Computed values

With r2SCAN+rVV10 shifted to the HSE06 gap, we obtain for NaLiInBr3 (P21/m) a refractive index at 36° from [001] at a wavelength of 589 nm of 1.96, a refractive index along the b axis at 589 nm of 2.00 and a refractive index at 589 nm for light polarized at 22° to a of 2.02. Calculations on trigonal Tl3Mg2SnCl9 (P-3m1, trigonal) with r2SCAN+rVV10 yield a minimum Mg–Cl interatomic distance of 2.44 Å, a minimum Sn–Cl interatomic distance of 2.75 Å and a minimum Tl–Cl interatomic distance of 3.38 Å. With r2SCAN meta-GGA, we obtain for Ir3Zn4 (P63/m) an Ir 5d PDOS per atom integrated over occupied states of 8.3, a mean energy of the filled iridium 5d states measured from the Fermi level of -2.66 eV, a Zn 3d PDOS per atom integrated over occupied states of 10 and a mean energy of the filled zinc 3d states measured from the Fermi level of -7.27 eV. With r2SCAN meta-GGA, we obtain for orthorhombic NaIn(TeO3)2 (Pbca, orthorhombic) an electron effective mass for density of states calculations of 1.2 m_0, an electron effective density of states (Nc) at 300 K of 3.2e+19 cm^-3, an energy of the next conduction band above the lowest one of 0.00 eV, an effective hole mass of 3.6 m_0, a mh* (DOS) of 4.6 m_0 and an effective DOS Nv (T = 300 K) of 2.5e+20 cm^-3. Calculations on monoclinic Ir2Ge5 (C2/c, monoclinic) with r2SCAN meta-GGA yield a minimum Ir–Ge interatomic distance of 2.49 Å. With r2SCAN+rVV10, we obtain for cubic Cu3TiTe4 (P-43m, cubic) a bare conduction-electron plasma energy Ep of 2.42 eV, an energy of the lowest plasmon mode of 3.75 eV, a width of the transparent region above the plasmon frequency of 0.00 eV, a solar absorptance of an opaque sample of 66 %, a fraction of daylight transmitted by a 10-nm-thick film of 33 % and an average imaginary part of the interband relative permittivity (800–2500 nm) of 3.2. Calculations on tetragonal Ba2Au4InAl3 (P-4m2, tetragonal) with r2SCAN meta-GGA yield a cell volume per atom of 23.6 Å³ per atom. Calculations on Ra2CrH6 (Fm-3m) with r2SCAN meta-GGA yield an absolute local spin moment on Cr including SOC of 2.01 μ_B and a net spin magnetisation including spin-orbit coupling of 2.67 μB per formula unit. Calculations on monoclinic FeCrV2O8 (C2/m, monoclinic) with r2SCAN+U yield a second-order elastic constant C11 of 228 GPa, a second-order elastic constant C12 of 127 GPa, a second-order elastic constant C13 of 109 GPa, a second-order elastic constant C22 of 222 GPa, a second-order elastic constant C23 of 107 GPa and a second-order elastic constant C33 of 286 GPa. Calculations on orthorhombic Hf4SiN2 (Cmcm, orthorhombic) with r2SCAN meta-GGA yield a CIELAB lightness L* of 76, a redness (a*) of -1, a b* value of 8 and a CIELAB chroma C* of 8. With r2SCAN meta-GGA, we obtain for LaInS3 (P21/m) a ΔEf of -1.61 eV per atom. With r2SCAN+U+rVV10, we obtain for Na2Mn2(C2O4)(SO3)2·2H2O (C2/c) a maximum spin moment within an atomic sphere of 4.25 μ_B and an energy of the most stable non-altermagnetic spin configuration with respect to the most stable altermagnetic one of -0.6 meV per magnetic atom. With r2SCAN meta-GGA, we obtain for trigonal Rb3CaNp2O9 (P-3m1, trigonal) a net spin moment of 0.00 μB per atom. With r2SCAN meta-GGA, we obtain for rhombohedral Sr3Pt8Bi (R3m, rhombohedral) a first-neighbor distance r(Pt–Pt) of 2.73 Å, a minimum Pt–Bi interatomic distance of 2.93 Å and a minimum Sr–Pt interatomic distance of 3.14 Å. Calculations on orthorhombic BaSbTe3 (P212121, orthorhombic) with r2SCAN+rVV10 yield a splitting of the top two valence bands of 0.00 eV. With r2SCAN meta-GGA, we obtain for monoclinic AgCu2Se3 (Cc, monoclinic) an Ag 4d PDOS per atom integrated over occupied states of 9.7, a mean energy of the filled silver 4d states measured from the Fermi level of -3.94 eV, a Cu 3d PDOS per atom integrated over occupied states of 9.5, a mean energy of the filled copper 3d states measured from the Fermi level of -2.73 eV, a Se 4p PDOS per atom integrated over occupied states of 4.7 and a mean energy of the filled selenium 4p states measured from the Fermi level of -3.01 eV. With r2SCAN+U+rVV10, we obtain for triclinic Ag6CuCl12 (P-1, triclinic) a magnetic moment at the Cu site of 0.55 μ_B. With HSE06 hybrid DFT, we obtain for vaterite calcium carbonate (C2/c, monoclinic) a theoretical smallest direct gap of 7.11 eV and a theoretical Eg^SOC of 7.06 eV. With r2SCAN meta-GGA, we obtain for Ni3IrZn (P21/c) a magnetization of 0.38 T and a spin polarisation at the Fermi level of -30 %. Calculations on tetragonal Nb5Rh4Zn (P4/mmm, tetragonal) with r2SCAN meta-GGA yield a plasma frequency of 5.78 eV, a Fermi velocity vF (rms) of 5.29 ×10⁵ m/s, an interconnect figure of merit ρλ of 8.15 ×10⁻¹⁶ Ω m², a lowest plasma frequency ωp of 4.11 eV, a max. plasma freq. of 6.46 eV and a ρ × λ (best axis) of 6.55 ×10⁻¹⁶ Ω m². Calculations on rhombohedral RbBe2VF8 (R-3, rhombohedral) with r2SCAN+U shifted to the HSE06 gap yield an absorption threshold for vertical transitions at α = 1 μm⁻¹ of 6.13 eV, a theoretical absorption onset energy minus bandgap of 2.32 eV, an absorption threshold for vertical transitions at α = 10 μm⁻¹ of 7.45 eV, a direct contribution to the absorption coefficient at 589 nm of 0.00 per μm and an ideal solar cell efficiency η (thickness L = 0.5 μm, direct absorption) of 0.0 %. With HSE06 hybrid DFT, we obtain for C6H14ClNO3Zn (P-1) a theoretical Eg of 6.54 eV. With r2SCAN meta-GGA, we obtain for trigonal SrYPuO6 (P-31c, trigonal) an electron effective mass for density of states calculations of 12 m_0, an electron effective density of states (Nc) at 300 K of 1.1e+21 cm^-3, an energy separation to the next conduction band of the same spin of 0.00 eV, an opposite-spin CB edge relative to the overall CB minimum of 0.14 eV, an effective hole mass of 5.0 m_0 and a mh* (DOS) of 3.5 m_0. Calculations on Rb2CuAuS2 (C2/m) with r2SCAN+rVV10 shifted to the HSE06 gap yield a theoretical absorption onset energy minus bandgap of 0.03 eV, an absorption threshold for vertical transitions at α = 10 μm⁻¹ of 2.45 eV, a direct contribution to the absorption coefficient at 589 nm of 0.00 per μm and an ideal solar cell efficiency η (thickness L = 0.5 μm, direct absorption) of 15.5 %. Calculations on Rb6H5I (C2/m) with r2SCAN+rVV10 yield an electron effective mass for density of states calculations of 2.3 m_0, an electron effective density of states (Nc) at 300 K of 8.6e+19 cm^-3, an energy of the next conduction band above the lowest one of 0.21 eV, an effective hole mass of 4.0 m_0, a mh* (DOS) of 4.9 m_0 and an effective DOS Nv (T = 300 K) of 2.7e+20 cm^-3. Calculations on cubic InZr4S8 (F-43m, cubic) with r2SCAN meta-GGA yield a magnitude of the Zr quadrupole coupling constant of 4.84 MHz and a maximum zirconium nuclear quadrupole resonance (NQR) frequency of 1.45 MHz. Calculations on triclinic BaPu2Cl8 (P-1, triclinic) with r2SCAN+rVV10 shifted to the HSE06 gap yield a refractive index n (λ → ∞) of 1.85, an electronic part of the relative permittivity (εel) of 3.43, a RI at 589 nm of 1.88, a static electronic birefringence of 0.045, a birefringence at 589 nm of 0.050 and an Abbe number Vd of 36. With r2SCAN shifted to the HSE06 gap, we obtain for monoclinic AgNb13O33 (C2, monoclinic) a refractive index at 589 nm for light polarized at 7° to a of 2.18, a refractive index along the b axis at 589 nm of 2.22 and an index of refraction at 589 nm almost perpendicular to the ab-plane of 2.27. Calculations on triclinic C14H8Cl2N2O (P-1, triclinic) with r2SCAN+rVV10 yield an avg. Bader vol. (C) of 9.8 Å^3, an avg. Bader vol. (H) of 6.1 Å^3, an avg. Bader vol. (O) of 13.1 Å^3, an avg. Bader vol. (N) of 15.0 Å^3 and an avg. Bader vol. (Cl) of 29.0 Å^3. With r2SCAN meta-GGA, we obtain for tetragonal BaHg2Tl2 (P42/mnm, tetragonal) a volume-specific absorption cross-section σ_abs/V of a small sphere in H₂O (400–700 nm) of 14 μm²/μm³ and a volume-specific absorption cross-section σ_abs/V of a small sphere in H₂O (700–1350 nm) of 4.2 μm²/μm³. Calculations on LaUMoO6 (P-31c) with r2SCAN+U shifted to the HSE06 gap yield a theoretical absorption onset energy minus bandgap of 0.02 eV, an absorption threshold for vertical transitions at α = 10 μm⁻¹ of 2.53 eV, a direct contribution to the absorption coefficient at 589 nm of 0.65 per μm and an ideal solar cell efficiency η (thickness L = 0.5 μm, direct absorption) of 23.2 %. With r2SCAN meta-GGA, we obtain for orthorhombic RhPt3Ga2 (Pmc21, orthorhombic) a density of electronic states at εF of 0.42 per eV per atom.